| Crystal | Symmetry | Case | Method | Ionization potential (IP) [eV] | observed |
|---|---|---|---|---|---|
| Sr3CuIrO6 | C2/c | (0 1 0) surface plane, outermost layer Sr2O2, subsurface Sr, from the bulk band edges | HSE06 | 3.23 | - |
| AgCuIn2Te2Se2 | C2 | (2 0 -1) surface plane, outermost layer Se, subsurface AgIn, from the bulk band edges | HSE06 | 5.49 | - |
| ScAlCO | P63mc | (11-20) surface plane, outermost layer ScAlCO, subsurface ScAlCO, from the bulk band edges | HSE06 | 4.56 | - |
| C18H10Cl8CuF4N2S2 | P-1 | (0 0 1) surface plane, outermost layer Cl (out of CCl), subsurface H, H (out of CH), CuC (out of CuC2), C (out of CH), N and C, from the bulk band edges | r²SCAN+rVV10 | 6.23 | - |
| SrCuTeF | P4/nmm | (1 0 0) surface plane, outermost layer SrCuTeF, subsurface SrCuTeF, from the bulk band edges | HSE06 | 3.92 | - |
| Ba4Sn3O10 | Cmce | (0 0 1) surface plane, outermost layer a half-occupied layer of O, subsurface O, from the bulk band edges | r2SCAN | 6.44 | - |
| Mg4CdS5 | I-4m2 | (1110) surface plane, outermost layer Mg4CdS5, subsurface Mg4CdS5, from the bulk band edges | HSE06 | 6.99 | - |
| BaZnAsF | P4/nmm | (101) surface, ending in As over ZnF, from the bulk band edges | HSE06 | 4.42 | - |
| Li7NbO6 | R3 | (0001) surface, ending in 3 Li over 3 O and Nb, from the bulk band edges | HSE06 | 5.31 | - |
| MgZn2S3 | Cmc21 | (1 1 0) surface plane, outermost layer MgZnS2, subsurface Zn2S2, from the bulk band edges | r2SCAN | 6.31 | - |
| beta-TeO2 | - | (1 0 0) surface plane, outermost layer a half-occupied layer of Te, subsurface a half-occupied layer of O, a half-occupied layer of O, a half-occupied layer of O, a half-occupied layer of O, a half-occupied layer of Te and Te, from the bulk band edges | HSE06 | 5.88 | - |
| alpha-MoO3 | Pnma | (1 0 0) surface plane, outermost layer O, subsurface Mo, from the bulk band edges | HSE06 | 9.58 | MoO3 (Pnma): ionisation energy = 9.5 eV |